Calculations on neutral antisite Hg on the Zn sublattice in monoclinic ZnHg$_{2}$Te$_{3}$ (C2) (-2% biaxial strain in the (100) plane of the ordered structure, 24-atom supercell, referenced to the pure elements) with DFT-PBEsol yield a defect formation enthalpy ΔH$_{f}$ of 0.4 eV.
Calculations on the (010) surface of GeSiO4 (Cmmm) (9.2 Å film) with MS2 yield a theoretical min. direct gap of 2.371 eV.